Crystal  Space group  Theory  Result
Au₂Pd₃Ba  P6/mmm, hexagonal  DFT-PBEsol  DOS within ~0.2 eV of EF 0.658 states/eV per atom; Voigt–Reuss–Hill shear modulus 47.28 GPa; modulus of elasticity (Hill average) 124.8 GPa; elastic constant C11 160.3 GPa; elastic constant C12 79.13 GPa; elastic constant C13 88.14 GPa
BeCa₃N₂O  P4/mmm, tetragonal  PET-OMAD-S (machine-learned potential)  Voigt–Reuss–Hill shear modulus 48.40 GPa; modulus of elasticity (Hill average) 124.1 GPa; elastic constant C11 181.3 GPa; elastic constant C12 41.96 GPa; elastic constant C13 46.86 GPa; elastic constant C33 224.4 GPa
chalcopyrite CuBSe₂  -  r2SCAN+D3(BJ)-ATM  calculated energy band gap 1.69 eV
B₅N₂SbPAs  Cm, monoclinic  rev-vdW-DF2  volume 10.8 Å³ per atom